HSE06 hybrid DFT predicts that B on Mg's site in MgO [Fm-3m] (net spin 1 μB at charge 0 and 0 μB at charge -1) has an offset ΔQ of the potential energy curve minima for charge states 0 and -1 of 4.11 amu^½ Å and a max. atomic displacement, 0/-1 of 0.63 angstrom. HISS gives Si-site vanadium in 3C-carborundum [F-43m] (spin state with total moment 1 μB for defect charge 0 and 2 μB for defect charge -1) an offset ΔQ of the potential energy curve minima for charge states 0 and -1 of 0.65 amu^½ Å and a max. atomic displacement, 0/-1 of 0.07 angstrom. HSE06 hybrid DFT gives a defect pair of a H interstitial defect and Hf-site Ta in monoclinic hafnium dioxide (total magnetic moment 0 μB for q = +2 and 1 μB for q = +1, metastable configuration at q = +1) (remark: one charge is never the lowest (negative U); the pair isn't bound at some charges) an offset ΔQ of the potential energy curve minima for charge states +2 and +1 of 1.31 amu^½ Å and a max. atomic displacement, +2/+1 of 0.12 angstrom. r2SCAN meta-GGA predicts that a vacancy on the Te sublattice in zinc-blende ZnTe (spin state with total moment 1 μB for defect charge +1 and 0 μB for defect charge 0) (remark: one charge is never the lowest (negative U)) has an offset ΔQ of the potential energy curve minima for charge states +1 and 0 of 13.87 amu^½ Å and a max. atomic displacement, +1/0 of 1.35 angstrom. HISS predicts that Ga-site Mo in cubic gallium monophosphide (spin state with total moment 1 μB for defect charge 0 and 0 μB for defect charge -1) has an offset ΔQ of the potential energy curve minima for charge states 0 and -1 of 0.95 amu^½ Å and a max. atomic displacement, 0/-1 of 0.03 angstrom. HISS gives a C interstitial defect in m-zirconium oxide (spin state with total moment 0 μB for defect charge +2 and 1 μB for defect charge +1) (remark: one charge is never the lowest (negative U)) an offset ΔQ of the potential energy curve minima for charge states +2 and +1 of 2.20 amu^½ Å and a max. atomic displacement, +2/+1 of 0.17 angstrom. HSE06 hybrid DFT predicts that interstitial B near the interface of HfO2/SiO2 on Si(001) (model 2) (0.0 Å into the amorphous SiO2 from interface 3, the second interface of SiO2 with HfO2, bonded to 2 O at charge +3, bonded to 2 Hf + 1 O at charge -1) (remark: one site in one model; one charge is only metastable; includes a wider rearrangement of the stack; the defect moves or rebonds away from this site; not converged with the cell's size; its depth differs with its charge; this method missed its lab check; includes rebonding) has a total mass-weighted displacement, +3/+1 of 18.3 amu^½ Å. HISS predicts that a defect pair of a H interstitial defect and O-site F in hafnium zirconate [Pc] (O site, 1 Hf + 2 Zr neighbours at a mean 2.11 Å, net moment 1 μB at charge +1 and 0 μB at charge 0, metastable form at charge +1) (remark: one charge is never the lowest (negative U)) has an offset ΔQ of the potential energy curve minima for charge states +1 and 0 of 3.41 amu^½ Å and a max. atomic displacement, +1/0 of 0.55 angstrom. DD-r2SCAN gives Al-site Mn in α-aluminium oxide [R-3c] (spin state with total moment 4 μB for defect charge 0 and 5 μB for defect charge -1) an offset ΔQ of the potential energy curve minima for charge states 0 and -1 of 1.96 amu^½ Å and a max. atomic displacement, 0/-1 of 0.20 angstrom. r2SCAN meta-GGA predicts that C on O's site next to interstitial K in alpha-quartz SiO2 [P3221] (net spin 0 μB at charge +3 and 1 μB at charge +2) (remark: it has rearranged away from the named sites; the same atoms are lower as another defect; the pair isn't bound at some charges; an unsure charge correction) has an offset ΔQ of the potential energy curve minima for charge states +3 and +2 of 8.12 amu^½ Å and a max. atomic displacement, +3/+2 of 0.71 angstrom. HISS gives a defect pair of a vacancy on the O sublattice and Zn-site Ag in wurtzite zinc monoxide (spin state with total moment 1 μB for defect charge +2 and 0 μB for defect charge +1) an offset ΔQ of the potential energy curve minima for charge states +2 and +1 of 6.15 amu^½ Å and a max. atomic displacement, +2/+1 of 0.52 angstrom. HSE06 hybrid DFT predicts that interstitial O near the interfaces of Hf0.5Zr0.5O2 over SiO2 on Si(001) (in amorphous SiO2, 0.9 Å from interface 1 (SiO2 on the top Si(001) surface), bonded to 2 Si for q = +1 and 2 Si for q = -2) (remark: one site in one model; one charge is only metastable; its rebonding leaves an atom further out short of a bond; the defect moves or rebonds away from this site; not converged with the cell's size; its depth differs with its charge; this method missed its lab check; includes rebonding) has a total mass-weighted displacement, +1/-2 of 24.5 amu^½ Å. HSE06 hybrid DFT predicts that Ge-site Ir in argutite (germanium oxide) (spin state with total moment 2 μB for defect charge +1 and 1 μB for defect charge 0) has an offset ΔQ of the potential energy curve minima for charge states +1 and 0 of 0.85 amu^½ Å and a max. atomic displacement, +1/0 of 0.04 angstrom. r2SCAN meta-GGA gives O-site F in bixbyite scandium(III) oxide (spin state with total moment 1 μB for defect charge 0 and 0 μB for defect charge -1) (remark: one charge would lose its carrier to a band) an offset ΔQ of the potential energy curve minima for charge states 0 and -1 of 1.70 amu^½ Å and a max. atomic displacement, 0/-1 of 0.12 angstrom. DD-r2SCAN predicts that Al-site Bi in rhombohedral perovskite lanthanum aluminum oxide (spin state with total moment 1 μB for defect charge +1 and 0 μB for defect charge 0) (remark: one charge is never the lowest (negative U)) has an offset ΔQ of the potential energy curve minima for charge states +1 and 0 of 4.25 amu^½ Å and a max. atomic displacement, +1/0 of 0.35 angstrom. HSE06 hybrid DFT gives a defect pair of an O interstitial defect and substitutional S in diamond cubic elemental silicon [Fd-3m] (spin state with total moment 0 μB for defect charge +2 and 1 μB for defect charge +1) an offset ΔQ of the potential energy curve minima for charge states +2 and +1 of 2.48 amu^½ Å and a max. atomic displacement, +2/+1 of 0.24 angstrom.